Computed values

* amorphous ternary oxide containing indium and zinc in a mole ratio of 2 to 1, O atom (bonded to 3 In; 3.76 Å from the defect) at an O vacancy (charge +2; the missing O was bonded to 3 In; nearest metals In at 2.4 Å, In at 2.5 Å, Zn at 2.8 Å, In at 3.2 Å and In at 3.4 Å): HSE06 on r2SCAN geometries (remark: such values missed their lab check; a learned potential made the glass) C_Q(¹⁷O) 4.58 MHz
* amorphous ternary oxide containing gallium and zinc in a mole ratio of 1 to 2, O atom (bonded to 4 Zn; 3.07 Å from the defect) at interstitial H (charge +1; as a hydroxyl; nearest metals Ga at 2.4 Å, Zn at 2.5 Å, Zn at 2.5 Å, Zn at 2.7 Å and Zn at 2.7 Å): HSE06 on r2SCAN geometries (remark: such values missed their lab check; a learned potential made the glass; includes a lasting rearrangement of the glass) C_Q(¹⁷O) 2.38 MHz
* non-crystalline InGaZnO4, O atom (bonded to 3 In and 1 Ga; 3.62 Å from the defect) at an O vacancy with one H 2.3 Å away (charge +1; as H on metal; the missing O was bonded to 1 In, 1 Ga and 2 Zn; the metals nearest to the vacant site are Ga at 2.0 Å, Zn at 2.2 Å, Zn at 2.4 Å, In at 3.0 Å and Ga at 3.1 Å): LAK on r2SCAN geometries (remark: such values missed their lab check; a learned potential made the glass) C_Q(¹⁷O) -2.20 MHz
* amorphous ternary oxide containing indium and gallium in a mole ratio of 1 to 5, O atom (bonded to 1 In and 2 Ga; 3.22 Å from the defect) at interstitial H (charge -1; as a hydroxyl; nearest metals Ga at 2.5 Å, Ga at 2.5 Å, Ga at 2.6 Å, Ga at 2.6 Å and Ga at 2.9 Å): r2SCAN (remark: such values missed their lab check; a learned potential made the glass; metals trap two of the electrons, and in HSE06 such forms are almost never as stable as charge +1; includes a lasting rearrangement of the glass) C_Q(¹⁷O) 4.75 MHz, quadrupole asymmetry parameter η 0.28
* a-In–Ga–Zn–O with cation ratio In:Ga:Zn = 1:2:1, O atom (bonded to 2 Ga and 1 Zn; to 2 Ga and 2 Zn without the defect; 2.98 Å from the defect) at interstitial H (charge -1; as H on metal; nearest metals Zn at 1.6 Å, Zn at 1.8 Å, Zn at 2.9 Å, In at 3.3 Å and Ga at 3.5 Å): HSE06 on r2SCAN geometries (remark: such values missed their lab check; a learned potential made the glass; usually not the lowest form at this charge; includes a lasting rearrangement of the glass) C_Q(¹⁷O) 5.14 MHz
* amorphous ternary oxide containing indium and gallium in a mole ratio of 2 to 1, O atom (bonded to 2 In and 1 Ga; 2.80 Å from the defect) at an O vacancy (charge 0; the missing O was bonded to 2 In and 2 Ga; nearest metals Ga at 1.6 Å, In at 2.1 Å, Ga at 2.2 Å, In at 2.4 Å and Ga at 3.4 Å): r2SCAN (remark: such values missed their lab check; a learned potential made the glass; the structure isn't a minimum in HSE06) C_Q(¹⁷O) 5.32 MHz, quadrupole asymmetry parameter η 0.85
* amorphous ternary oxide containing gallium and zinc in a mole ratio of 1 to 1, O atom (bonded to 1 Ga and 2 Zn at 1.82 to 1.92 Å), sample 4, generated by quenching, no defect introduced: LAK on r2SCAN geometries (remark: such values missed their lab check; a learned potential made the glass) C_Q(¹⁷O) 4.71 MHz
* amorphous ternary oxide containing indium and gallium in a mole ratio of 1 to 1, O atom (bonded to 2 In and 1 Ga; 2.93 Å from the defect) at interstitial H (charge -1; as H on metal; nearest metals Ga at 1.7 Å, In at 1.8 Å, Ga at 2.7 Å, In at 3.1 Å and Ga at 3.3 Å): r2SCAN (remark: such values missed their lab check; a learned potential made the glass; usually not the lowest form at this charge; includes a lasting rearrangement of the glass) C_Q(¹⁷O) 5.92 MHz, quadrupole asymmetry parameter η 0.21
* amorphous ternary oxide containing indium and zinc in a mole ratio of 5 to 1, O atom (bonded to 2 In and 2 Zn; 3.53 Å from the defect) at an O vacancy holding two H (charge +2; as one H on metal and a hydroxyl; the missing O was bonded to 3 In; nearest metals In at 2.0 Å, In at 2.1 Å, In at 2.3 Å, Zn at 3.4 Å and In at 3.6 Å): r2SCAN (remark: such values missed their lab check; a learned potential made the glass) C_Q(¹⁷O) 2.13 MHz, quadrupole asymmetry parameter η 0.86
* amorphous In-Ga oxide (In:Ga = 1:2), O atom (bonded to 1 In and 2 Ga; 3.40 Å from the defect) at an O vacancy (charge +2; the missing O was bonded to 1 In and 2 Ga; nearest metals Ga at 2.0 Å, Ga at 2.1 Å, In at 2.2 Å, Ga at 3.3 Å and Ga at 3.5 Å): r2SCAN (remark: such values missed their lab check; a learned potential made the glass) C_Q(¹⁷O) 5.73 MHz, quadrupole asymmetry parameter η 0.65
* a-In–Ga–Zn–O with cation ratio In:Ga:Zn = 2:1:3, O atom (bonded to 2 In, 1 Ga and 1 Zn; 3.01 Å from the defect) at an O vacancy (charge +2; the missing O was bonded to 2 In and 2 Zn; nearest metals Zn at 2.1 Å, In at 2.3 Å, In at 2.3 Å, Zn at 2.4 Å and Zn at 3.5 Å): LAK on r2SCAN geometries (remark: such values missed their lab check; a learned potential made the glass) C_Q(¹⁷O) -3.07 MHz
* amorphous In-Ga-Zn oxide (In:Ga:Zn = 5:1:6), O atom (bonded to 3 In and 1 Zn; 2.94 Å from the defect) at interstitial H (charge -1; as H on metal; nearest metals Zn at 1.7 Å, In at 1.9 Å, Zn at 2.2 Å, Zn at 3.3 Å and Zn at 3.3 Å): HSE06 on r2SCAN geometries (remark: such values missed their lab check; a learned potential made the glass; usually not the lowest form at this charge) C_Q(¹⁷O) -1.89 MHz
* amorphous ternary oxide containing indium and zinc in a mole ratio of 1 to 1, O atom (bonded to 4 Zn; 2.75 Å from the defect) at an O vacancy (charge 0; the missing O was bonded to 1 In and 2 Zn; nearest metals Zn at 1.7 Å, In at 1.8 Å, Zn at 2.3 Å, Zn at 3.4 Å and Zn at 3.5 Å): LAK on r2SCAN geometries (remark: such values missed their lab check; a learned potential made the glass; the structure isn't a minimum in HSE06) C_Q(¹⁷O) 3.10 MHz
* amorphous In-Zn oxide (In:Zn = 1:3), O atom (bonded to 1 In and 3 Zn; 3.99 Å from the defect) at an O vacancy with one H 3.4 Å away (charge -1; as H on metal; the missing O was bonded to 3 In and 1 Zn; the metals nearest to the vacant site are In at 1.7 Å, Zn at 2.0 Å, Zn at 2.2 Å, Zn at 2.7 Å and Zn at 3.0 Å): HSE06 on r2SCAN geometries (remark: such values missed their lab check; a learned potential made the glass; it may ionize in a larger cell; metals trap two of the electrons, and in HSE06 such forms are almost never as stable as charge +1; the sign means little, as η is near 1) C_Q(¹⁷O) -1.33 MHz
* amorphous In-Ga-Zn oxide (In:Ga:Zn = 4:1:1), O atom (bonded to 4 In; 2.68 Å from the defect) at an O vacancy (charge 0; the missing O was bonded to 4 In; nearest metals In at 2.0 Å, In at 2.1 Å, In at 2.5 Å, In at 2.7 Å and Ga at 3.4 Å): LAK on r2SCAN geometries (remark: such values missed their lab check; a learned potential made the glass) C_Q(¹⁷O) -3.11 MHz
* amorphous In-Ga-Zn oxide (In:Ga:Zn = 1:1:2), O atom (bonded to 1 In and 3 Zn; 3.03 Å from the defect) at an O vacancy holding two H (charge 0; as two H on metals; the missing O was bonded to 1 In, 1 Ga and 2 Zn; nearest metals In at 2.1 Å, Zn at 2.1 Å, Zn at 2.1 Å, Ga at 2.5 Å and Zn at 3.4 Å): HSE06 on r2SCAN geometries (remark: such values missed their lab check; a learned potential made the glass) C_Q(¹⁷O) 4.32 MHz